DFT results

m-HfO$_{2}$, substitutional aluminum impurity at the hafnium site complexed with a substitutional silicon impurity at the hafnium site (Al$_{Hf}$–Si$_{Hf}$), charge -1, atom: O with 1 Si at 1.66 Å, 1 Al at 1.99 Å and 1 Hf at 2.15 Å, 1.7 Å from the defect
functional: DFT (r2SCAN)
O Bader charge q (ground state): -1.55 e
change in O Bader charge relative to the perfect crystal: -0.26 e

low quartz (SiO$_{2}$), substitutional boron impurity at the silicon site complexed with an interstitial hydrogen atom (B$_{Si}$–H$_{i}$), charge 0, atom: O with 1 H at 0.97 Å and 1 Si at 1.63 Å, 1.0 Å from the defect
functional: DFT (r2SCAN)
O Bader charge q (ground state): -1.48 e
change in O Bader charge relative to the perfect crystal: 0.14 e